r²SCAN+U predicts that potassium tetrafluoroferrate(III) (Cmcm) has a crystal density of 3.10 g/cm3 and a formation energy with respect to competing phases of -13 meV/atom.
r²SCAN+rVV10 gives MnTi₃Se₆ (manganese titanium selenide) (R3̄) a crystal density of 5.40 g/cm3, a formation energy with respect to competing phases of 1 meV/atom and a cohesion energy of 4.72 eV atom⁻¹.
DFT-r2SCAN predicts that intermetallic Sc₄Fe₃Ga₁₆ (P4/mmm) has a crystal density of 6.48 g/cm3, a formation energy with respect to competing phases of 20 meV/atom, a cohesion energy of 3.67 eV atom⁻¹ and a density of states at the Fermi level of 0.33 per eV per atom.
DFT-r2SCAN predicts that Ti2MnCu (Fm-3m) has a crystal density of 6.57 g/cm3, a formation energy with respect to competing phases of 73 meV/atom, a cohesion energy of 4.19 eV atom⁻¹ and a density of states at the Fermi level of 0.88 per eV per atom.
r²SCAN+rVV10 gives intermetallic La₄Sn₃ (I4̄3d) a crystal density of 6.43 g/cm3, a formation energy with respect to competing phases of -20 meV/atom, a cohesion energy of 4.81 eV atom⁻¹ and a density of states at the Fermi level of 0.05 per eV per atom.
DFT-r2SCAN gives intermetallic LaMgCu₂ (P6₃/mmc) a crystal density of 5.78 g/cm3, a formation energy with respect to competing phases of 29 meV/atom, a cohesion energy of 3.51 eV atom⁻¹ and a density of states at the Fermi level of 0.74 per eV per atom.
DFT-r2SCAN gives barium superoxide (C2/c) a crystal density of 4.63 g/cm3, a formation energy with respect to competing phases of 58 meV/atom and a cohesion energy of 3.89 eV atom⁻¹.
DFT-r2SCAN predicts that bilayer Ruddlesden–Popper La327 (Cmcm) has a crystal density of 7.12 g/cm3 and a formation energy with respect to competing phases of -3 meV/atom.
DFT-r2SCAN predicts that WMn₃B₄ (tungsten manganese boride) (Pm) has a crystal density of 8.98 g/cm3, a formation energy with respect to competing phases of 16 meV/atom, a cohesion energy of 5.74 eV atom⁻¹ and a density of states at the Fermi level of 0.23 per eV per atom.
DFT-r2SCAN predicts that ZnIn2SiAs4 (I-42m) has a crystal density of 5.21 g/cm3, a formation energy with respect to competing phases of 28 meV/atom and a cohesion energy of 3.11 eV atom⁻¹.
DFT-r2SCAN gives lithium hexahydroxostannate (P2₁/c) a crystal density of 3.07 g/cm3, a formation energy with respect to competing phases of -6 meV/atom and a cohesion energy of 3.98 eV atom⁻¹.
r²SCAN+rVV10 gives LaCd₃As₃ (lanthanum cadmium arsenide) (Ama2) a crystal density of 6.42 g/cm3, a formation energy with respect to competing phases of -18 meV/atom and a cohesion energy of 3.15 eV atom⁻¹.
DFT-r2SCAN predicts that silver metaborate (Cc) has a crystal density of 4.38 g/cm3, a formation energy with respect to competing phases of 63 meV/atom and a cohesion energy of 5.31 eV atom⁻¹.
DFT-r2SCAN predicts that BiInS₂ (bismuth indium sulfide) (P2₁/m) has a crystal density of 5.97 g/cm3, a formation energy with respect to competing phases of 19 meV/atom and a cohesion energy of 3.20 eV atom⁻¹.
DFT-r2SCAN gives C15 GdFe2 (Fd-3m) a crystal density of 8.88 g/cm3, a formation energy with respect to competing phases of 8 meV/atom, a cohesion energy of 4.45 eV atom⁻¹ and a density of states at the Fermi level of 0.85 per eV per atom.
DFT-PBEsol predicts that chalcopyrite CuBSe2 (I-42d) has a crystal density of 5.83 g/cm3 and a formation energy with respect to competing phases of 32 meV/atom.
DFT-r2SCAN gives Sr₅Cr₃F₁₉ (strontium chromium fluoride) (P1) a crystal density of 4.29 g/cm3, a formation energy with respect to competing phases of 4 meV/atom and a cohesion energy of 5.08 eV atom⁻¹.
DFT-r2SCAN predicts that intermetallic Hf₂NbFe₈Al (P3m1) has a crystal density of 9.29 g/cm3, a formation energy with respect to competing phases of 48 meV/atom, a cohesion energy of 5.17 eV atom⁻¹ and a density of states at the Fermi level of 0.55 per eV per atom.
DFT-r2SCAN gives Sr₂Pt₂Ge (strontium platinum germanide) (C2/c) a crystal density of 9.05 g/cm3, a formation energy with respect to competing phases of 31 meV/atom, a cohesion energy of 4.69 eV atom⁻¹ and a density of states at the Fermi level of 0.46 per eV per atom.
DFT-r2SCAN gives intermetallic CeYRh₄ (F4̄3m) a crystal density of 10.03 g/cm3, a formation energy with respect to competing phases of 37 meV/atom, a cohesion energy of 5.71 eV atom⁻¹ and a density of states at the Fermi level of 1.04 per eV per atom.
DFT-r2SCAN gives Al₂Sr₂SiO₇ (P2₁) a crystal density of 3.79 g/cm3, a formation energy with respect to competing phases of -22 meV/atom and a cohesion energy of 6.27 eV atom⁻¹.
In experiments on RbN3 (I4/mcm), the density is 2.79 g/cm³ (tetragonal, 298 K). r²SCAN+rVV10 gives alpha-rubidium azide (I4/mcm) a crystal density of 2.94 g/cm3, a formation energy with respect to competing phases of -45 meV/atom and a cohesion energy of 4.04 eV atom⁻¹.
DFT-r2SCAN predicts that CaZrN₂ (calcium zirconium nitride) (I4₁/amd) has a crystal density of 5.03 g/cm3, a formation energy with respect to competing phases of 91 meV/atom and a cohesion energy of 6.01 eV atom⁻¹.
In the lab, LaCoAl4 (orthorhombic, Pmma) shows a density of 4.61 g/cm³. DFT-r2SCAN predicts that intermetallic LaCoAl₄ (Cmcm) has a crystal density of 4.61 g/cm3, a formation energy with respect to competing phases of 51 meV/atom, a cohesion energy of 4.29 eV atom⁻¹ and a density of states at the Fermi level of 0.37 per eV per atom.